Computed values

transition-state theory on rev-vdW-DF2//r2SCAN+rVV10 predicts that the reaction O-H* + HfCpCl3 → O-HfCl3* + CpH (HfCpCl3 = trichloro(cyclopentadienyl)hafnium) at a full inhibitor layer of aniline (bound by aniline + OH* → C6H6N* + H2O; 4.2 per nm²), less one molecule per cell, on amorphous HfO2 with 6.7 OH per nm² (1.19 nm² cell, gas at 10 Pa) (remark: not checked against measurements; one patch of a glass that a learned potential made; with estimated vibrations) has a log10 of the net turnover frequency in s⁻¹ at 150 °C, neglecting competing reactions of -12.0, a log10 of the net turnover frequency in s⁻¹ at 250 °C, neglecting competing reactions of -10.1 and a log10 of the net turnover frequency in s⁻¹ at 350 °C, neglecting competing reactions of -8.8. optB88-vdW//r2SCAN+rVV10 predicts that the reaction HfCp(NMe2)3 → Hf(C5H5)(NMe2)2* + NMe2* (HfCp(NMe2)3 = (cyclopentadienyl)tris(dimethylamido)hafnium) on (0001) face of ruthenium with atomic oxygen adsorbed in one of every four hcp hollows (2×2 periodicity) (supercell area of 1.01 nm²) (remark: r2SCAN+rVV10 missed its lab check on barriers; crowded by its periodic images; the adsorbed molecule has a nearly broken bond) has an activation barrier from the adsorbed state of 0.46 eV. optB88-vdW//r2SCAN+rVV10 gives the reaction SiH2(NEt2)2 → C8H21N2Si* + H* (by C-H scission; SiH2(NEt2)2 = bis(diethylamino)silane) at a full inhibitor layer of butanethiol (bound by BuSH → C4H9S* + ½ H2; 6.1 per nm²), less one molecule per cell, on clean (111) facet of Cu (supercell area of 1.48 nm²) (remark: not checked against measurements) a ΔE_rxn (separated reactants → adsorbed products) of 1.15 eV. transition-state theory on rev-vdW-DF2//r2SCAN+rVV10 gives the reaction C2F3O2* + H2 → CF3COOH + H* at a full inhibitor layer of CF3COOH (bound by CF3COOH → C2O2F3* + ½ H2; 5.6 per nm²) on bare TiN(100) (1.78 nm² cell, gas at 10 Pa) (remark: r2SCAN+rVV10 missed its lab check on layers' densities and losses; a higher saddle may lie on the way) an Arrhenius parameter Ea for the rate constant from the adsorbed state at 250 °C of 1.68 eV, a log10 of the first-order rate constant for reaction of the adsorbed species, in s⁻¹, at 250 °C of -7.3, a log10 of the rate constant of the reverse reaction in s⁻¹ at 250 °C of 12.6 and a log10 of the reactive sticking coefficient at 250 °C of -22.1. r2SCAN+rVV10 predicts that the reaction Si-H* + Hf(NEtMe)4 → Si-Hf(NEtMe)3* + HNEtMe (Hf(NEtMe)4 = tetrakis(ethylmethylamido)hafnium) on SiO2(101) (α-cristobalite, 4.9 Si-H/nm²) (supercell area of 1.63 nm²) (remark: not checked against measurements) has a ΔE_rxn (separated reactants → adsorbed products) of 0.17 eV, a reaction energy from the separated reactants to the separated products of 0.52 eV and a product desorption energy of 0.34 eV. r2SCAN+rVV10 predicts that the reaction C4H9S* → C4H8 + SH* at a full inhibitor layer of butanethiol (bound by BuSH → C4H9S* + ½ H2; 6.1 per nm²) on clean (110) facet of W (supercell area of 1.48 nm²) has a bond distance of the new H-S bond in the final state of 1.39 Å.